| crystal | functional | largest normal-mode wavenumber at the simulation cell's Brillouin-zone center [cm⁻¹] |
|---|---|---|
| simple cubic germanium | PET-OMat-S (machine-learned potential) | 92.73 |